{"formula": "ordered Cs0.5Rb0.5H", "sg": "P4/mmm, No. 123", "xc": "r²SCAN+rVV10", "hydrogenic acceptor ionization energy EA [meV]": 84.44, "aB* of a hydrogen-like acceptor [Å]": 7.8, "hydrogenic donor binding energy [meV]": 63.67, "donor Bohr radius [Å]": 10.2, "effective static dielectric constant seen by a point charge": 10.9}
{"formula": "Ca4SnSe5", "sg": "I4", "xc": "DFT-r2SCAN", "hydrogenic acceptor ionization energy EA [meV]": 39.75, "aB* of a hydrogen-like acceptor [Å]": 8.0, "effective static dielectric constant seen by a point charge": 20.7}